First-principles data

Within DFT-r2SCAN, the lithium dysprosium holmium selenide Li$_{3}$Dy$_{2}$HoSe$_{6}$ (No. 12) is found to have an energy separation ΔE to the next valence band of 0.01 eV.

Within DFT-r2SCAN, Ga2Al4O9 (P-3c1) is found to have an energy separation ΔE to the next valence band of 0.00 eV.